GGA-PBEsol gives Nb2NiSi2 (Immm) a lowest optical phonon frequency at Γ (imaginary shown as negative) of 122.2 1/cm, an electron-phonon coupling parameter of 0.179 and an electron mean free path λ (300 K) of 11.40 nm.
GGA-PBEsol gives ordered CdS0.4Se0.6 (R3m, No. 160) (remark: without LO-TO splitting) a highest optical phonon frequency at Γ of 287 1/cm.
r²SCAN+SOC predicts that tantalum nitride (Cmcm, No. 63) has a density of electronic states g(E) within roughly 0.4 eV on either side of the Fermi level of 0.229 states/eV per atom.
HSE06 predicts that WTi3C4 (Amm2, No. 38) has a lowest optical phonon frequency at Γ (imaginary shown as negative) of 131.4 1/cm.